SrCuTeF [P4/nmm, no. 129]
functional: HSE06
calculated band gap: 2.52 eV

NiInO3 [Pnma, no. 62]
functional: r2SCAN
formation energy: -1.41 eV/atom

Sr3InCrO6 [R-3c, no. 167]
functional: r2SCAN
net magnetic moment: 0.00 μB/atom

Hf2CoIn(001) [C2/m, no. 12], no spin
functional: r2SCAN+rVV10
surface energy: 1.68 J/m2

Bi5Ru2O12 [C2/m]
functional: HSE06
calculated band gap: 1.58 eV

CsErFeSe3(010) [Cmcm, no. 63]
functional: r2SCAN
surface energy: 0.30 J/m2

bismuth dioxide [C2/c, no. 15]
functional: r2SCAN, without spin-orbit coupling, over all directions
mean electron effective mass: 0.80 m_e

MgV3O6 [P1, no. 1]
functional: r2SCAN+U
energy of a vacancy of O in a face: 3.84 eV